Computed values

the gas-phase dissociative ionization e⁻ + TaO(OMe)2 → TaO(OMe)⁺ + OCH3 + 2 e⁻ was studied in CCSD(T)//ωB97X-D3(BJ) (remark: not checked against measurements), where its minimum energy thermochemically required for the reaction at 0 K equals 12.30 eV.
Within ωB97M-V//ωB97X-D3(BJ), the gas-phase dissociative ionization e⁻ + AlMeEt → AlMe⁺ + C2H5 + 2 e⁻ (remark: not checked against measurements) is found to have a minimum energy thermochemically required for the reaction at 0 K of 9.25 eV.
the gas-phase dissociative electron attachment e⁻ + SiCl2(NMe3) → SiCl2⁻ + NMe3 was studied in r²SCAN-D4//ωB97X-D3(BJ) (remark: not checked against measurements), where its minimum energy thermochemically required for the reaction at 0 K equals -0.16 eV.
Within CCSD(T)//ωB97X-D3(BJ), the gas-phase dissociative ionization e⁻ + BF3(NHMe2) → BF2(NHMe2) + F⁺ + 2 e⁻ (remark: not checked against measurements) is found to have a minimum energy thermochemically required for the reaction at 0 K of 24.74 eV.
Within B2GP-PLYP-D3(BJ)//ωB97X-D3(BJ), the gas-phase dissociative ionization e⁻ + HfCl2(OMe) → HfCl2⁺ + OCH3 + 2 e⁻ (remark: not checked against measurements) is found to have a minimum energy thermochemically required for the reaction at 0 K of 12.83 eV.
the gas-phase dissociative electron attachment e⁻ + n-C3F7OCH3 → n-C3F7⁻ + OCH3 (parent molecule: heptafluoropropyl methyl ether) was studied in ωB97M-V//ωB97X-D3(BJ) (remark: not checked against measurements), where its minimum energy thermochemically required for the reaction at 0 K equals 2.21 eV.
the gas-phase dissociative ionization e⁻ + Cu(OH)(dmap) → Cu(OH) + dmap⁺ (rearranged) + 2 e⁻ (dmap: 1-dimethylamino-2-propoxo) was studied in r²SCAN-D4//ωB97X-D3(BJ) (remark: not checked against measurements), where its minimum energy thermochemically required for the reaction at 0 K equals 8.53 eV.
the gas-phase dissociative ionization e⁻ + Si(tBu)F3 → Si(tBu)F2⁺ + F + 2 e⁻ was studied in PBE0-D3(BJ)//ωB97X-D3(BJ) (remark: not checked against measurements), where its minimum energy thermochemically required for the reaction at 0 K equals 14.08 eV.
the gas-phase dissociative ionization e⁻ + ZrF4(thf) → ZrF3(thf)⁺ + F + 2 e⁻ (thf: tetrahydrofuran) was studied in PBE0-D3(BJ)//ωB97X-D3(BJ) (remark: not checked against measurements), where its minimum energy thermochemically required for the reaction at 0 K equals 12.08 eV.
the polar dissociation of an isolated H$_2$SO$_4$ molecule to SO$_2$(OH)⁺ and OH⁻ by electron impact (parent molecule: sulfuric acid) was studied in B2GP-PLYP-D3(BJ)//ωB97X-D3(BJ) (remark: not checked against measurements), where its minimum energy thermochemically required for the reaction at 0 K equals 11.55 eV.
Within CCSD(T)//ωB97X-D3(BJ), CCl$_2$Br⁺ formation from gas-phase CCl$_2$Br$_2$ (e⁻ + CCl$_2$Br$_2$ → CCl$_2$Br⁺ + Br + 2e⁻) is found to have a minimum energy thermochemically required for the reaction at 0 K of 10.24 eV.
Within CCSD(T)//ωB97X-D3(BJ), the gas-phase ion-pair formation e⁻ + TiH2Cl → TiHCl⁺ + H⁻ + e⁻ (remark: not checked against measurements) is found to have a minimum energy thermochemically required for the reaction at 0 K of 9.68 eV.
dissociative electron attachment to gas-phase SOF$_2$ yielding SF$_2$⁻ + O was studied in PBE0-D3(BJ)//ωB97X-D3(BJ) (remark: not checked against measurements), where its minimum energy thermochemically required for the reaction at 0 K equals 3.94 eV.
Within ωB97M-V//ωB97X-D3(BJ), the gas-phase dissociative electron attachment e⁻ + nPrSH → nPr + SH⁻ (parent molecule: 1-propanethiol) (remark: not checked against measurements) is found to have a minimum energy thermochemically required for the reaction at 0 K of 0.89 eV.
the ionizing collision of an electron with a free Ta(CF$_3$)F$_4$ molecule producing Ta(CF$_3$)F$_3$ + F⁺ + 2e was studied in PBE0-D3(BJ)//ωB97X-D3(BJ) (remark: not checked against measurements), where its minimum energy thermochemically required for the reaction at 0 K equals 23.24 eV.
the gas-phase dissociative ionization e⁻ + Al(CF3)Cl2 → Al(CF3)Cl + Cl⁺ + 2 e⁻ was studied in ωB97M-V//ωB97X-D3(BJ) (remark: not checked against measurements), where its minimum energy thermochemically required for the reaction at 0 K equals 18.03 eV.
the gas-phase dissociative ionization e⁻ + CH2FO → HCHO⁺ + F + 2 e⁻ (parent molecule: fluoromethoxy radical) was studied in ωB97M-V//ωB97X-D3(BJ) (remark: not checked against measurements), where its minimum energy thermochemically required for the reaction at 0 K equals 12.65 eV.
Within B2GP-PLYP-D3(BJ)//ωB97X-D3(BJ), the gas-phase dipolar dissociation e⁻ + Mg(SH) → Mg⁺ + SH⁻ + e⁻ (remark: not checked against measurements) is found to have a minimum energy thermochemically required for the reaction at 0 K of 7.37 eV.
Within CCSD(T)//ωB97X-D3(BJ), RhF⁺ formation from gas-phase RhOF (e⁻ + RhOF → RhF⁺ + O + 2e⁻) (remark: not checked against measurements; some of this molecule's thresholds have a large triples correction) is found to have a minimum energy thermochemically required for the reaction at 0 K of 13.40 eV.
gas-phase NH$_2$⁺ formation via e⁻ + Sc(NH$_2$)$_3$ → Sc(NH$_2$)$_2$ + NH$_2$⁺ + 2e⁻ was studied in B2GP-PLYP-D3(BJ)//ωB97X-D3(BJ) (remark: not checked against measurements), where its minimum energy thermochemically required for the reaction at 0 K equals 15.45 eV.
the gas-phase dissociative electron attachment e⁻ + Ir(hfac)(C2H4) → Ir(C2H4) + hfac⁻ (hfac: hexafluoroacetylacetonato) was studied in ωB97M-V//ωB97X-D3(BJ) (remark: not checked against measurements), where its minimum energy thermochemically required for the reaction at 0 K equals -0.09 eV.
Within B2GP-PLYP-D3(BJ)//ωB97X-D3(BJ), the gas-phase dissociative ionization e⁻ + Ga(CH2SiMe3)Cl2 → Ga(CH2SiMe3)Cl⁺ + Cl + 2 e⁻ (remark: not checked against measurements) is found to have a minimum energy thermochemically required for the reaction at 0 K of 10.90 eV.
Within r²SCAN-D4//ωB97X-D3(BJ), the gas-phase ion-pair formation e⁻ + HfEtCl3 → HfEtCl2⁺ (rearranged) + Cl⁻ + e⁻ (remark: not checked against measurements) is found to have a minimum energy thermochemically required for the reaction at 0 K of 8.59 eV.
the gas-phase dissociative ionization e⁻ + MoCl(NMe2) → Mo(NMe2)⁺ + Cl + 2 e⁻ was studied in ωB97M-V//ωB97X-D3(BJ) (remark: not checked against measurements), where its minimum energy thermochemically required for the reaction at 0 K equals 10.73 eV.
Within B2GP-PLYP-D3(BJ)//ωB97X-D3(BJ), dissociative electron attachment to gas-phase TeI$_3$ yielding I⁻ and TeI$_2$ (remark: not checked against measurements) is found to have a minimum energy thermochemically required for the reaction at 0 K of -2.26 eV.
Within B2GP-PLYP-D3(BJ)//ωB97X-D3(BJ), the gas-phase ion-pair formation e⁻ + SnMe3(NHMe) → SnMe2(NHMe)⁺ + CH3⁻ + e⁻ (remark: not checked against measurements) is found to have a minimum energy thermochemically required for the reaction at 0 K of 8.83 eV.
VF$_3$⁺ formation from gas-phase VF$_4$ (e⁻ + VF$_4$ → VF$_3$⁺ + F + 2e⁻) was studied in CCSD(T)//ωB97X-D3(BJ) (remark: not checked against measurements; some of this molecule's thresholds have a large triples correction; a structure keeps a stray imaginary mode), where its minimum energy thermochemically required for the reaction at 0 K equals 14.79 eV.
Within ωB97M-V//ωB97X-D3(BJ), the gas-phase dissociative ionization e⁻ + ZnMe2(py) → ZnMe(py)⁺ + CH3 + 2 e⁻ (py: pyridine) (remark: not checked against measurements) is found to have a minimum energy thermochemically required for the reaction at 0 K of 7.75 eV.
Within r²SCAN-D4//ωB97X-D3(BJ), dissociative electron attachment to gas-phase CHI yielding CI⁻ + H (remark: not checked against measurements; a ground state's spin is unsure) is found to have a minimum energy thermochemically required for the reaction at 0 K of 1.42 eV.
NbCl$_5$⁻ formation through loss of neutral AsH$_3$ in DEA to gaseous NbCl$_5$(AsH$_3$) was studied in B2GP-PLYP-D3(BJ)//ωB97X-D3(BJ) (remark: not checked against measurements), where its minimum energy thermochemically required for the reaction at 0 K equals -2.48 eV.
Within r²SCAN-D4//ωB97X-D3(BJ), the gas-phase ion-pair formation e⁻ + GaCl(OMe) → GaCl⁻ + OCH3⁺ (rearranged) + e⁻ (remark: not checked against measurements) is found to have a minimum energy thermochemically required for the reaction at 0 K of 8.62 eV.
the gas-phase dissociative electron attachment e⁻ + MgHEt → MgH⁻ + C2H5 was studied in PBE0-D3(BJ)//ωB97X-D3(BJ) (remark: not checked against measurements), where its minimum energy thermochemically required for the reaction at 0 K equals 1.44 eV.